DFT results

r²SCAN predicts that yttrium-doped wurtzite AlN (8.33% of cation sites) ((0001) film, 0% biaxial strain, one Al44Y4N48 SQS) (remark: the same calculation in HSE06 missed its lab check) has a calculated energy gap (counting any defect levels) of 4.20 eV. HSE gives polar orthorhombic (Pca21) Hf0.5Zr0.5O2 with Dy on 12.5% of the cation sites and compensating vacancies on 3.12% of the O sites (stress-free, one quasi-random Hf14Zr14Dy4O62 cell) (remark: not checked against measurements; 4f levels left out) a calculated energy gap (counting any defect levels) of 5.34 eV. HSE06 on r²SCAN+rVV10 geometries predicts that wurtzite Zn0.67Mg0.33O with Sn on 2.08% of the cation sites and compensating vacancies on 2.08% of the cation sites (stress-free, one quasi-random Zn30Mg16SnO48 cell) (remark: this method missed its lab check) has a calculated energy gap (counting any defect levels) of 2.85 eV. HSE06 on r²SCAN+rVV10 geometries gives w-InN with a 180° domain wall on (11-20) (armchair inversion domain boundary, +4% biaxial strain perpendicular to the c axis) (remark: not checked against measurements; small changes of the gap are unreliable) a calculated energy gap (of a single domain, on the supercell's k-mesh) of 0.50 eV, a calculated energy gap (with the walls, on the supercell's k-mesh) of 0.51 eV, a VBM position relative to the single-domain VBM of 0.00 eV and a change in conduction band minimum from the single-domain value of 0.01 eV. HSE06 on r²SCAN+rVV10 geometries predicts that defect-pyrochlore SrHfO3 (stress-free, space group Fd-3m) (remark: not checked against measurements; the defect-pyrochlore cell's phonons weren't tested) has a calculated energy gap of 1.28 eV. HSE predicts that tetragonal (P42/nmc) ZrO2 with Gd on 12.5% of the cation sites, Si on 6.25% of the cation sites and compensating vacancies on 3.12% of the O sites (stress-free, one quasi-random Zr26Gd4Si2O62 cell) (remark: not checked against measurements; the tetragonal cell is distorted, and is tetragonal only on average; 4f levels left out) has a calculated energy gap (counting any defect levels) of 5.31 eV. HSE06 on r²SCAN+rVV10 geometries predicts that anatase-phase TiO2 in which silicon replaces 1 of the titanium atoms in 8 formula units ((001) film, 0% epitaxial strain, P-42m structure) (remark: not checked against measurements) has a calculated energy gap of 3.34 eV. HSE06 on r²SCAN+rVV10 geometries gives polar orthorhombic (Pca21) HfO2 with Be on 3.12% of the cation sites and compensating vacancies on 1.56% of the O sites ((001) film, -2% biaxial strain, one Hf31BeO63 SQS) (remark: not checked against measurements) a calculated energy gap (counting any defect levels) of 5.44 eV. HSE06 on r²SCAN+rVV10 geometries predicts that monoclinic ZrO2 of space group P21/c doped with Al (6.25% of cation sites) and Gd (6.25% of cation sites), compensated by vacancies on 3.12% of O sites (zero stress, one Zr28Al2Gd2O62 special quasirandom structure (SQS)) (remark: not checked against measurements; 4f levels left out) has a calculated energy gap (counting any defect levels) of 5.00 eV. HSE06 on r²SCAN+rVV10 geometries gives polar orthorhombic HfO2 (space group Pca2₁) ((001) film, biaxial strain ε = +2%, uniform switching, spacer layer becoming polar and polar layer becoming spacer) a calculated energy gap (at the transition state) of 6.25 eV. HSE06 on r²SCAN+rVV10 geometries gives B-doped monoclinic HfO2 (P21/c) with B on 6.25% of cation sites and charge-compensating vacancies on 1.56% of O sites (zero stress, one Hf30B2O63 special quasirandom structure (SQS)) (remark: not checked against measurements) a calculated energy gap (counting any defect levels) of 5.66 eV. HSE06 on r²SCAN+rVV10 geometries gives antipolar orthorhombic Pbca Hf0.5Zr0.5O2 with a samarium cation fraction of 12.5% and a compensating oxygen-vacancy concentration of 3.12% of O sites (zero stress, one Hf14Zr14Sm4O62 special quasirandom structure (SQS)) (remark: not checked against measurements; 4f levels left out) a calculated energy gap (counting any defect levels) of 5.26 eV. HSE06 on r²SCAN+rVV10 geometries gives Ruddlesden–Popper Sn2Sr3O7 in Cmc21, No. 36 a calculated energy gap of 4.21 eV. HSE06 on r²SCAN+rVV10 geometries gives polar orthorhombic (Pca21) Hf0.5Zr0.5O2 with La on 6.25% of the cation sites and compensating vacancies on 1.56% of the O sites (clamped to the polar phase's (001) plane at +1% biaxial strain, in its own lowest orientation, one quasi-random Hf15Zr15La2O63 cell) (remark: not checked against measurements) a calculated energy gap (counting any defect levels) of 5.02 eV. HSE06 on r²SCAN+rVV10 geometries gives a cell of 16 TiO2 units in the α-PbO2 structure with 1 Ti exchanged for Be and 2 O for F (lowest in energy of the arrangements tried, cell shape and volume relaxed, space group P1) (remark: not checked against measurements; the α-PbO2-type cell is partly reconstructed; the α-PbO2-type cell's phonons weren't tested) a calculated energy gap of 4.27 eV. HSE06 on r²SCAN+rVV10 geometries predicts that antipolar orthorhombic Pbca HfO2 with an ytterbium cation fraction of 12.5% and a compensating oxygen-vacancy concentration of 3.12% of O sites (zero stress, one Hf28Yb4O62 special quasirandom structure (SQS)) (remark: not checked against measurements; 4f levels left out) has a calculated energy gap (counting any defect levels) of 5.45 eV. HSE06 on r²SCAN+rVV10 geometries gives a rutile TiO2 supercell (8 formula units) containing 1 oxygen vacancy and 2 Al substituting for Ti (lowest arrangement found, (101) film strained 50% of the way to the lattice of IrO2, space group P1) (remark: not checked against measurements) a calculated energy gap of 3.80 eV. DFT-LDA gives antipolar Pbca-HfO2 with 3.12% of the host cations replaced by gadolinium and 3.12% by niobium (zero stress, one Hf30GdNbO64 special quasirandom structure (SQS)) (remark: not checked against measurements; 4f levels left out) a calculated energy gap (counting any defect levels) of 3.24 eV. GGA-PBEsol predicts that rutile TiO2 with 1 Ti replaced by Bi and 1 O by F in a supercell of 8 formula units (space group Cm, lowest-energy configuration sampled, fully relaxed at zero pressure) (remark: not checked against measurements) has a calculated energy gap of 2.06 eV. HSE06 on r²SCAN+rVV10 geometries predicts that a cell of 16 MgO formula units in the NaCl structure with 4 Be substituting for Mg ((001) epilayer at +1% biaxial strain, single SQS cell of P1 symmetry) (remark: not checked against measurements) has a calculated energy gap of 6.40 eV. HSE06 on r²SCAN+rVV10 geometries gives polar orthorhombic (Pca21) HfO2 with Sr on 3.12% of the cation sites and compensating vacancies on 1.56% of the O sites ((001) film with εxx = εyy = 0% in the film plane, one Hf31SrO63 SQS supercell, homogeneous reversal, former spacer layers carrying the polarization afterwards and former polar layers acting as spacers) (remark: the band's highest image may be no saddle) a calculated energy gap (at the transition state) of 5.62 eV. HSE06 on r²SCAN+rVV10 geometries predicts that defect pyrochlore KNbO3 (stress-free, space group Cc) (remark: not checked against measurements; the defect-pyrochlore cell's phonons weren't tested) has a calculated energy gap of 4.80 eV. HSE06 on r²SCAN+rVV10 geometries gives lutetium-doped wurtzite GaN (16.7% of cation sites) (no applied stress, one quasirandom Ga40Lu8N48 supercell, single-domain homogeneous reversal by way of the h-BN-type structure) a calculated energy gap (at the transition state) of 2.41 eV. DD-PBE0 on r²SCAN+rVV10 geometries predicts that perovskite CaTiO3 ((001) film at +3% biaxial strain, space group Pmn21) (remark: not checked against measurements) has a calculated energy gap of 4.42 eV. DFT-LDA gives NaTaO3 perovskite ((001) film, +1% epitaxial strain, P21/m structure) (remark: not checked against measurements) a calculated energy gap of 2.62 eV. HSE06 on r²SCAN+rVV10 geometries gives a rutile TiO2 supercell (8 formula units) containing 1 oxygen vacancy and 2 In substituting for Ti (lowest-energy config. found, stress = 0, s.g. Imm2) (remark: not checked against measurements) a calculated energy gap of 3.92 eV. HSE06 on r²SCAN+rVV10 geometries gives yttrium-doped wurtzite Al0.75Sc0.25N (16.7% of cation sites) ((0001) film, εxx = εyy = +1%, single SQS cell (Al28Sc12Y8N48), lowest unconstrained switching pathway found, 48 f.u. switched) a calculated energy gap (at the transition state) of 3.75 eV. r²SCAN+rVV10 gives HfO2 with the monoclinic P21/c structure and 6.25% cationic substitution by Ti (epitaxial constraint: polar phase (111), biaxial strain -1%, orientation of lowest energy for this phase, 1 SQS, Hf30Ti2O64) (remark: not checked against measurements; the monoclinic phase is strongly distorted) a calculated energy gap (counting any defect levels) of 3.67 eV. HSE06 on r²SCAN+rVV10 geometries predicts that monoclinic (P21/c) HfO2 with uncompensated vacancies on 1.56% of the O sites (clamped to the polar phase's (111) plane at 0% biaxial strain, in its own lowest orientation, Hf32O63 cell) (remark: not checked against measurements; the monoclinic phase is strongly distorted) has a calculated energy gap (counting any defect levels) of 2.79 eV. DD-PBE0 on r²SCAN+rVV10 geometries gives perovskite-type SrTiO3 co-doped on the Ti sublattice with 1 Ga and 1 Nb per 8 formula units (lowest in energy of the arrangements tried, cell shape and volume relaxed, space group P1) (remark: not checked against measurements) a calculated energy gap of 3.53 eV. GGA-PBEsol predicts that SnS-structured monolayer SnSe (armchair strain: -2%, zigzag axis: fixed, ions relaxed, initial structure: polar) (remark: not checked against measurements; it has no polar well) has a calculated energy gap of 0.43 eV. r²SCAN predicts that Si-doped polar orthorhombic (Pca2_1) ZrO2 with Si on 3.12% of the cation sites and uncompensated vacancies on 1.56% of the O sites (zero stress, one Zr31SiO63 special quasirandom structure (SQS)) (remark: not checked against measurements) has a calculated energy gap (counting any defect levels) of 1.34 eV.